Simulation summary

formula  space group  case  method  result
ScIn5N6  No. 156  -  PBEsol  wavenumber of the lowest-lying optical phonon at the Brillouin zone centre (negative if imaginary) 47.56 cm^-1; average lattice thermal conductivity at 300 K 59.29 W m-1 K-1; κ_ph(300 K) perpendicular to the c axis 71.83 W m-1 K-1; mean κ_lat of the monoisotopic crystal at T = 300 K 59.71 W m-1 K-1
In5NP2As2  No. 160  under 3 GPa pressure  r2SCAN  (V − V_0)/V_0 -3.925 %